DFT results

PBEsol predicts that a Hf atom occupying a Zr lattice site (Hf<sub>Zr</sub>) in Zr-Cu-Al compound ZrCuAl (Imma, No. 74) (8.33% Hf substitution) has an electronic DOS in a window of about ±0.4 eV centered on the Fermi energy of 0.942 states/eV per atom.